| Compound | System | Method | Remark | O K-edge absorption threshold (taken at a cross-section of 0.25 Mb) [eV] | Centroid energy of the O K-edge absorption spectrum between 528 and 548 eV [eV] | O K-edge XAS peak position (1st of 3 peaks) [eV] | O K-edge NEXAFS peak energy (2nd peak out of 3) [eV] | O K-edge XANES peak position (peak 3 of 3) [eV] |
|---|---|---|---|---|---|---|---|---|
| amorphous InGaZnO4 | O atom (neighbours Ga at 1.87 Å (which has 4 O), Ga at 1.93 Å (4 O), Ga at 1.93 Å (4 O)), defect-free, quenched sample 3, 1 eV broadening, energy scale calibrated to ZnO's measured peak | LAK with a full core hole on r2SCAN geometries | such values missed their lab check; a learned potential made the glass | 532.91 | 538.69 | 534.5 | 541.0 | 545.6 |